With PBEsol, we obtain for ordered In$_{0.8}$Ga$_{0.2}$As$_{0.2}$Sb$_{0.8}$ in R3m, rhombohedral (remark: without LO-TO splitting) a highest-frequency Γ mode without LO–TO splitting of 206 cm-1.

Calculations on V$_{3}$Cr in Immm, orthorhombic with PET-OMat-S (machine-learned potential) (remark: without LO-TO splitting) yield a highest-frequency Γ mode without LO–TO splitting of 281 cm-1.

With MACE-MPA-0+D3(BJ) (machine-learned potential), we obtain for Na$_{2}$HOBr in P2$_{1}$/m, monoclinic (remark: without LO-TO splitting) a highest-frequency Γ mode without LO–TO splitting of 3630 cm-1.

Calculations on HfGeO$_{4}$ in I4$_{1}$/amd, tetragonal with MACE-MPA-0 (machine-learned potential) (remark: without LO-TO splitting) yield a highest-frequency Γ mode without LO–TO splitting of 867 cm-1.

Calculations on Co3PtPd in R3m with SevenNet-0 (machine-learned potential) (remark: without LO-TO splitting) yield a highest-frequency Γ mode without LO–TO splitting of 267 cm-1.

Calculations on Ni2PtF8 in C2/m with MACE-MPA-0 (machine-learned potential) (remark: not the ground state; without LO-TO splitting) yield a highest-frequency Γ mode without LO–TO splitting of 612 cm-1.

Calculations on Co$_{5}$Cu$_{2}$ in Immm, orthorhombic with SevenNet-0 (machine-learned potential) (remark: without LO-TO splitting) yield a highest-frequency Γ mode without LO–TO splitting of 227 cm-1.

Calculations on ordered TiNiGe$_{0.5}$Si$_{0.5}$ in Pmc2$_{1}$, orthorhombic with PBEsol (remark: without LO-TO splitting) yield a highest-frequency Γ mode without LO–TO splitting of 429 cm-1.

With PET-MAD-S 1.6 (machine-learned potential), we obtain for MgCd3SSe3 in Cm (remark: without LO-TO splitting) a highest-frequency Γ mode without LO–TO splitting of 314 cm-1.

Calculations on CaScBi$_{2}$ in R$\bar{3}$m, rhombohedral with SevenNet-l3i5 (machine-learned potential) (remark: without LO-TO splitting) yield a highest-frequency Γ mode without LO–TO splitting of 167 cm-1.

Calculations on Ta$_{2}$NbCo$_{9}$ in R$\bar{3}$m, rhombohedral with r²SCAN (remark: without LO-TO splitting) yield a highest-frequency Γ mode without LO–TO splitting of 298 cm-1.

Calculations on NbW$_{2}$Mo$_{4}$ in I4mm, tetragonal with PET-OMAD-S (machine-learned potential) (remark: without LO-TO splitting) yield a highest-frequency Γ mode without LO–TO splitting of 256 cm-1.